Simulation summary

rev-vdW-DF2 with HSE06 band edges predicts that potassium at the carbon position (KC) in 3C-carborundum (chemical potentials referenced to the elemental phases) (remark: not converged with the cell's size; an unsure finite-size correction; not checked against measurements) has a ΔHf (EF = E_VBM + Eg/2) of 9.53 eV and a most stable charge state with the Fermi level at midgap of 3 e. PBE0-D3(BJ)/SMD//B3LYP-D4 gives the acid attack by aqueous H3O⁺ that hydrolyzes the Si-O bond of the Si oxynitride model cluster Si(OSiH3)2(NH2)-OSiH3 (3 additional explicit water molecules, 1 M etchant, associative mechanism) (remark: this method missed its lab check; in ωB97M-V/SMD it lies below a neighboring minimum, so is no barrier from that side) a ΔG(separated reactants → H-transfer TS3) at 25 °C of 14.4 kJ/mol. transition-state theory on ωB97M(2)//PBE0-D3(BJ) gives the gas-phase reaction GaMe2(NEt2) → GaMe2(NHEt) + C2H4 (remark: not checked against measurements) a log10 of the high-pressure-limit rate constant in s⁻¹ at 200 °C of -18.4, a log10 of the high-pressure-limit rate constant in s⁻¹ at 300 °C of -12.7 and a log10 of the high-pressure-limit rate constant in s⁻¹ at 400 °C of -8.8. B2GP-PLYP-D3(BJ)//ωB97X-D3(BJ) gives electron-impact ion-pair formation from gas-phase GeOBr2 giving rearranged GeOBr⁺ and Br⁻ (remark: not checked against measurements) an Eth (thermochemical, 0 K) of 8.47 eV.